| compound | space group | functional | remark | average distance from the In site to the atoms in its nearest-neighbour shell [Å] |
|---|---|---|---|---|
| trigonal In4N2PAs | P3m1, trigonal | r²SCAN | doubtful: the result may have an error that comes from the set-up or the analysis | 2.301 |
| In3BN2Sb2 | Pm | r²SCAN+D3(BJ) | - | 2.303 |
| hexagonal In5C3N | P6_3mc, hexagonal | r²SCAN | doubtful: the result may have an error that comes from the set-up or the analysis | 2.231 |
| monoclinic Ca3In4Al2 | C2/m, monoclinic | PBEsol | - | 2.892 |
| monoclinic BiIn5S2Te7 | Cm, monoclinic | rVV10 | - | 3.048 |